Simulation summary

- GaInS2 [#164], sheet, 1 layer: HSE06@PBE (remark: doubtful) electron affinity 4.2 eV
- Al2Ga2GeO8 [#12], Pb substituting for Ga, 1 in 4: DFT (PBE) (remark: doubtful) net spin moment of the cell 0.360 μB, largest spin moment on one atom 0.098 μB
- MoWSi4(010) [#11], 4.6 Å film: DFT (r2SCAN) density of states within about 0.2 eV of the Fermi level 0.556 states/eV per atom
- ZrHfSe2Te2 [#8], sheet, 2 layers: PBE+D3(BJ) density of states within about 0.2 eV of the Fermi level 0.207 states/eV per atom